First-principles data

Compound & Symmetry & Method & DOS within ~0.2 eV of E$_F$ [states/eV per atom] \\
\hline
HfIrSi & P$\bar{6}$2m, #189 & hybrid DFT (HSE06) & 0.275 \\
La$_3$SnO$_2$ & I4/mmm, #139 & hybrid DFT (HSE06) & 0.257 \\